{"formula": "Ac₂MgN₂Br₂", "sg": "I4/mmm", "xc": "r²SCAN+rVV10", "calculated bandgap [eV]": 1.0}
{"formula": "Sc₃CSb", "sg": "Cmmm", "xc": "r²SCAN", "imaginary part of the interband dielectric function at 3 eV": 13, "imaginary part of the interband dielectric function at 5 eV": 9.9}
{"formula": "Sc₃NiGa₃Sn₂", "sg": "P-62m", "xc": "r²SCAN", "real permittivity ε′ at 633 nm": 3.9, "imaginary part of the dielectric function at 633 nm": 21}
{"formula": "C₂O₂Cl₄", "sg": "P2₁/c", "xc": "r²SCAN+rVV10", "energy separation ΔE to the next valence band [eV]": 0.00}
{"formula": "Li₃Sc₃RhO₈", "sg": "R-3m", "xc": "r²SCAN", "E_form [eV/atom]": -2.7}
{"formula": "Y₁₂SnSi₄S₂₈", "sg": "P1", "xc": "r²SCAN shifted to the HSE06 gap", "calculated absorption onset relative to the band gap [eV]": 0.18, "photon energy hν at the 10 per micron onset of direct absorption [eV]": 3.74, "direct-transition absorption coefficient α(589 nm) [per μm]": 0.00, "ideal PCE at 0.5 μm absorber thickness (direct transitions only) [%]": 7.2}
{"formula": "Ba2MgUO6", "sg": "Fm-3m", "xc": "r²SCAN", "C11 [GPa]": 186, "C12 [GPa]": 81.1, "C44 [GPa]": 69.8}
{"formula": "La2ScRh4Si3", "sg": "P-4m2", "xc": "r²SCAN", "CIELAB lightness L*": 73, "CIE a*": -2, "yellowness (b*)": 1, "colour coordinate C* (CIELAB)": 2}
{"formula": "K₃NpCl₇", "sg": "Cm", "xc": "r²SCAN+rVV10", "calculated smallest direct gap [eV]": 1.66, "calculated SOC-corrected band gap [eV]": 1.55}
{"formula": "SnGeSe2", "sg": "Pmn21", "xc": "r²SCAN+rVV10 shifted to the HSE06 gap", "real part of the refractive index for E ∥ a at 589 nm": 5.29, "nb(589 nm)": 5.36, "index of refraction for c-polarized light (589 nm)": 4.79}
{"formula": "Pd₂₁Ge₈", "sg": "I4₁/a", "xc": "r²SCAN", "mean Bader basin volume V_Bader of Pd [Å³]": 15.9, "mean Bader basin volume V_Bader of Ge [Å³]": 12.6}
{"formula": "CdCoPuO₆", "sg": "P-31c", "xc": "r²SCAN+U", "energy offset ΔE to the next same-spin valence band [eV]": 0.00}
{"formula": "CaMn2Ga9", "sg": "P6/mmm", "xc": "r²SCAN", "imaginary part of the interband dielectric function at 0.5 eV": 66, "imaginary part of the interband dielectric function at 0.75 eV": 42, "imaginary part of the interband dielectric function at 1 eV": 41, "imaginary part of the interband dielectric function at 1.25 eV": 40, "imaginary part of the interband dielectric function at 1.5 eV": 29, "imaginary part of the interband dielectric function at 2 eV": 32}
{"formula": "TaWAl₆", "sg": "P4/mmm", "xc": "r²SCAN", "5d orbital population per Ta atom (occupied states)": 4.5, "occupied Ta 5d band centre relative to EF [eV]": -2.86, "5d orbital population per W atom (occupied states)": 5.5, "occupied W 5d band centre relative to EF [eV]": -3.04, "3p orbital population per Al atom (occupied states)": 2.1, "occupied Al 3p band centre relative to EF [eV]": -4.80}
{"formula": "SrPdO₃", "sg": "Pnma", "xc": "r²SCAN shifted to the HSE06 gap", "long-wavelength refractive index": 3.76, "high-frequency dielectric constant": 14.2, "refractive index n (λ = 589 nm)": 4.54, "long-wavelength refractive-index anisotropy": 0.033, "birefringence at 589 nm": 0.111, "photon energy hν at the 1 per micron onset of direct absorption [eV]": 1.33}
{"formula": "La2Cu2Al", "sg": "P4/mbm", "xc": "r²SCAN", "plasma frequency [eV]": 3.27, "root-mean-square Fermi velocity [×10⁵ m/s]": 3.71, "product of resistivity and mean free path [×10⁻¹⁶ Ω m²]": 17.9, "minimum plasma frequency [eV]": 3.01, "maximum plasma energy ħω_p [eV]": 3.74, "resistivity scaling figure of merit ρλ for the best axis [×10⁻¹⁶ Ω m²]": 13.4}
{"formula": "Cu₄O(AsO₄)₂", "sg": "P-1", "xc": "r²SCAN", "effective electron mass at 7° to the c direction [m_0]": 4.2, "me* at 10° from b [m_0]": 5.1, "electron effective mass at 9° from the normal to the bc plane [m_0]": 18}
{"formula": "YMg₂Au₄In", "sg": "R-3m", "xc": "r²SCAN", "volume per atom [Å³ per atom]": 20}
{"formula": "ZrAs₂O₇", "sg": "Pnnm", "xc": "r²SCAN", "energy separation ΔE to the next valence band [eV]": 0.00}
{"formula": "NaMnBr₂Cl", "sg": "Cmcm", "xc": "r²SCAN+U+rVV10", "Vzz at the Na nucleus [×10²¹ V/m²]": 0.23, "η of the EFG at Na": 0.38, "magnitude of the Na quadrupole coupling constant [MHz]": 0.566, "highest Na NQR frequency [MHz]": 0.290, "Vzz at the Mn nucleus [×10²¹ V/m²]": 0.47, "η of the EFG at Mn": 0.52}
{"formula": "Mg₁₄FeCrO₁₆", "sg": "Pmmm", "xc": "r²SCAN+U", "bulk/shear modulus ratio": 1.42, "compressional wave velocity [km s⁻¹]": 9.16, "sound velocity vT (shear mode) [km s⁻¹]": 5.52, "Debye velocity [km s⁻¹]": 6.11, "Debye temperature (ΘD) [K]": 860, "minimal lattice thermal conductivity (k_min) [W/(m K)]": 2.5}
{"formula": "PaMn₂Si₂C", "sg": "P4/mmm", "xc": "r²SCAN", "⟨q_Bader⟩(Pa) [e]": 1.75, "⟨q_Bader⟩(Mn) [e]": 0.56, "⟨q_Bader⟩(Si) [e]": -0.70, "⟨q_Bader⟩(C) [e]": -1.47}
{"formula": "BaPdF₆", "sg": "R-3", "xc": "r²SCAN", "mean Bader basin volume V_Bader of Ba [Å³]": 25.9, "mean Bader basin volume V_Bader of Pd [Å³]": 10.3, "mean Bader basin volume V_Bader of F [Å³]": 14.9}
{"formula": "Hf₅Ga₂Bi", "sg": "I4/mcm", "xc": "r²SCAN", "volume-normalized absorption cross section of a small nanosphere in water (400–700 nm) [μm²/μm³]": 15, "volume-normalized absorption cross section of a small nanosphere in water (700–1350 nm) [μm²/μm³]": 7.3}
{"formula": "SrPdGaSi₂", "sg": "I-4m2", "xc": "r²SCAN", "wavelength of the dip in R(λ) [nm]": 660, "reflectance at the dip minimum [%]": 46}
{"formula": "LaRh₆Ge₃Si", "sg": "P-6m2", "xc": "r²SCAN", "Rh–Si nearest-neighbor distance [Å]": 2.43, "Rh–Ge nearest-neighbor distance [Å]": 2.50, "La–Ge nearest-neighbor distance [Å]": 3.14}
{"formula": "RbTlS", "sg": "Pnma", "xc": "r²SCAN+rVV10", "⟨q_Bader⟩(Rb) [e]": 0.79, "⟨q_Bader⟩(Tl) [e]": 0.35, "⟨q_Bader⟩(S) [e]": -1.14}
{"formula": "BaSiN₂", "sg": "Pnma", "xc": "r²SCAN + spin-orbit coupling", "spin splitting ΔEVB [meV]": 0.00, "valence-band spin-splitting coefficient α [eV Å]": 0.00, "spin-splitting energy ΔE (CB) [meV]": 0.00, "spin-splitting strength α in the conduction band [eV Å]": 0.00}
{"formula": "AgZn₂F₆", "sg": "P4₂/mnm", "xc": "HSE06", "size of the largest magnetic moment inside any silver atomic sphere [Bohr magnetons]": 0.64}
{"formula": "CaAc2H8", "sg": "Immm", "xc": "r²SCAN + spin-orbit coupling", "spin splitting ΔEVB [meV]": 0.00, "valence-band spin-splitting coefficient α [eV Å]": 0.00, "spin-splitting energy ΔE (CB) [meV]": 0.00, "spin-splitting strength α in the conduction band [eV Å]": 0.00}
{"formula": "ordered Zr₀.₅Ti₀.₅Mo₇", "sg": "Cmmm", "xc": "r²SCAN", "plasma frequency [eV]": 6.07, "root-mean-square Fermi velocity [×10⁵ m/s]": 6.84, "product of resistivity and mean free path [×10⁻¹⁶ Ω m²]": 9.99, "minimum plasma frequency [eV]": 5.68, "maximum plasma energy ħω_p [eV]": 6.42, "resistivity scaling figure of merit ρλ for the best axis [×10⁻¹⁶ Ω m²]": 9.06}
{"formula": "CaCr₄(PO₄)₄", "sg": "P1", "xc": "r²SCAN+U shifted to the HSE06 gap", "calculated absorption onset relative to the band gap [eV]": 0.58, "photon energy hν at the 10 per micron onset of direct absorption [eV]": 2.85, "direct-transition absorption coefficient α(589 nm) [per μm]": 0.00, "ideal PCE at 0.5 μm absorber thickness (direct transitions only) [%]": 6.8}